DFT results

Formula, Space group, System, Method, Remark, Result
a-Ta2O5 (4.7 OH/nm²), -, "reaction Ru(C6H6)(chd) → Ru(C6H6)* + chd (Ru(C6H6)(chd) = (benzene)(1,3-cyclohexadiene)ruthenium), simulation cell cross-section 1.27 nm²", rev-vdW-DF2//r²SCAN+rVV10, not checked against measurements; one patch of a glass that a learned potential made; the slab has a lower form, reaction energy (from the separated reactants to the adsorbed products) 0.81 eV; reaction energy (from the separated reactants to the separated products) 1.33 eV; desorption energy of the gaseous product 0.52 eV
"amorphous Si3N4, surface groups: 4.3 NH2/nm² + 4.3 NH/nm²", -, "reaction N-H* + HfCl4 → N-HfCl3* + HCl at a full inhibitor layer of trichloro(propyl)silane (bound by Si(nPr)Cl3 + H* → SiC3H7Cl2* + HCl; 2.6 per nm²), 1.16 nm² slab cell, gas phase at 10 Pa", transition-state theory on r²SCAN+rVV10, not checked against measurements; an unconfirmed saddle; its edge-sharing tetrahedra may be unusually reactive; one patch of a glass that a learned potential made; the slab has a lower form; with estimated vibrations, "log10 of the net rate per site in s⁻¹, ignoring competing reactions (150 °C) -18.0; log10 of the net rate per site in s⁻¹, ignoring competing reactions (250 °C) -14.9; log10 of the net rate per site in s⁻¹, ignoring competing reactions (350 °C) -12.8"
Br-terminated Si(100)-(2×1) (one Br per dimer atom), -, "one impact of a neutral 25 eV Ar atom, incident along the normal, aimed at a point 0.1 Å from the highest Si atom, on a line that passes 0.77 Å from Br 2.1 Å above the top and 0.10 Å from Si at the top, slab at 0 K, depths below the host's highest atom, negative above it", r²SCAN molecular dynamics, "one trajectory, not a mean", distance from the projectile to its nearest atom (at 39.3 fs) 2.52 Å; distance from the projectile to its nearest atom (at 50.3 fs) 2.13 Å; distance from the projectile to its nearest atom (at 67 fs) 2.49 Å; distance from the projectile to its nearest atom (at 81.9 fs) 3.38 Å; distance from the projectile to its nearest atom (at 95.2 fs) 3.96 Å; distance from the projectile to its nearest atom (at 108.8 fs) 4.17 Å
pre-reactive complex for the protonolysis reaction ZnCl2 + H2O2 → Zn(OOH)Cl + HCl in the gas phase, -, calculated as a singlet, ωB97X-D3(BJ), -, H-Cl distance (bond that the reaction forms) 2.28 Å; H-Cl Mayer bond order (bond that the reaction forms) 0.09
the gas-phase dissociative ionization e⁻ + Mo(NtBu)(NH2)2 → Mo(NH2)2 + NtBu⁺ (rearranged) + 2 e⁻, -, -, B2GP-PLYP-D3(BJ)//ωB97X-D3(BJ), not checked against measurements; a ground state's spin is unsure, thermochemical threshold energy at 0 K 10.99 eV
CH2CNH/Rh(111), -, -, rev-vdW-DF2, this method missed its lab check on binding energies, harmonic free energy of adsorption at 10 Pa (200 °C) -0.97 eV; harmonic free energy of adsorption at 10 Pa (300 °C) -0.68 eV; harmonic free energy of adsorption at 10 Pa (400 °C) -0.40 eV
gaseous TeO(OH)2, -, name: dihydroxooxotellurium, ωB97M-V without VV10//ωB97X-D3(BJ), not checked against measurements, mean static electronic polarizability 7.19 Å³
gas-phase reaction TiF2(OH)2 → TiF2(OH) + OH, -, -, a collision-limit estimate on CCSD(T)//PBE0-D3(BJ), not checked against measurements, log10 of an upper bound on the high-pressure rate constant in s⁻¹ (200 °C) -31.1; log10 of an upper bound on the high-pressure rate constant in s⁻¹ (300 °C) -22.7; log10 of an upper bound on the high-pressure rate constant in s⁻¹ (400 °C) -16.8
Si2N2O, Cmc21, "C on N's site next to a vacancy of N, charge -1, spin 1/2, about C1 symmetry, nucleus: N with 3 Si at 1.70 to 1.75 Å, 1.75 Å from the atom with the most spin", r²SCAN on HSE06 geometries, -, quadrupole coupling eQVzz/h of ¹⁴N -2.14 MHz; net spin on the atom (in its Voronoi cell) 0.051 electrons
reaction CuO2(g) → CuO(g) + O(g), -, -, CCSD(T)//ωB97X-D3(BJ), not checked against measurements; a ground state's spin is unsure, bond dissociation energy at 0 K 2.46 eV
wurtzite Al0.75Sc0.25N with Y on 16.7% of the cation sites, -, "(0001) film at -3% biaxial strain, one quasi-random Al28Sc12Y8N48 cell, single domain", DFT-LDA, not checked against measurements, "piezoelectric constant e33 1.95 C/m²; piezoelectric constant e31 -0.81 C/m²; piezoelectric constant e15 -0.59 C/m²; piezoelectric constant e31,f of a clamped film -1.96 C/m²"
gold, Fm-3m, "under uniaxial tension along [111], all other stress components relaxed", r2SCAN meta-GGA, past the first instability in r2SCAN, strain energy (at 7.5% tensile strain) 20.6 meV/atom; strain energy (at 10% tensile strain) 35.3 meV/atom; strain energy (at 12.5% tensile strain) 52.2 meV/atom; strain energy (at 15% tensile strain) 70.6 meV/atom; strain energy (at 16.7% tensile strain) 83.7 meV/atom; strain energy (at 17.5% tensile strain) 89.6 meV/atom
ruthenium aluminide, Pm-3m, "hydrogen atoms inserted at random interstitial positions, c = 6.1/100 per lattice site", DFT (PBEsol), -, density 7.95 g/cm³; volume change from the perfect crystal with as many sites (uncertain by 0.5 points or more) 1.5 %
"HfO2 in the tetragonal P42/nmc structure with Cd replacing 6.25% of the cations, charge-balanced by vacancies on 3.12% of the O sites", -, "zero pressure, one Hf30Cd2O62 SQS", r²SCAN+rVV10, "the tetragonal cell is distorted, and is tetragonal only on average", mean Bader charge of Cd 1.36 e; mean Bader charge of Hf 2.73 e; mean Bader charge of O -1.36 e
InCl3 on clean amorphous InGaZnO4, -, "intact molecule, surface coverage 0.86 nm^-2", HSE06-D3//r²SCAN+rVV10, "not checked against measurements; one small patch, and a learned potential made the glass; counts from the monomer, though the vapour can be largely dimers", adsorption energy (negative if bound) -3.50 eV
a-SiO2 (F coverage: 4.1 nm⁻²), -, "reaction F* + HfCl4 → Cl* + HfFCl3, simulation cell cross-section 1.45 nm²", r²SCAN+rVV10, this method missed its lab check on barriers; an unconfirmed saddle; one patch of a glass that a learned potential made; the slab has a lower form, activation barrier (from the adsorbed state) 0.93 eV; transition-state energy (relative to the separated reactants) 0.31 eV